First-principles data

Q: What does HSE06 on r2SCAN+rVV10 geometries give for Ti-substituted ZrO₂ with the tetragonal P42/nmc structure and an Ti cation fraction of 6.25% (on a (111) polar-phase template at -1% epitaxial strain, in its own energetically favored orientation, one Zr₃₀Ti₂O₆₄ quasirandom configuration) (remark: not checked against measurements)?
A: The theoretical energy band gap (counting any defect levels) is 5.12 eV.

Task: estimate the HSE06 result for an indium–phosphorus divacancy (VIn–VP) in zinc-blende indium monophosphide [F4̄3m] (charge -1, spin 1/2, about C3v symmetry, nucleus: P with 4 In at 2.53 to 2.58 Å, 2.53 Å from the atom with the most spin, mean of 3 alike) (remark: this charge is never the stable one; the isotropic part lacks core polarization).
Answer: ³¹P A-tensor principal component of least magnitude 21.8 MHz, ³¹P hyperfine parameter Ayy (principal value of intermediate magnitude) 23.1 MHz and ³¹P A-tensor principal component of greatest magnitude 52.6 MHz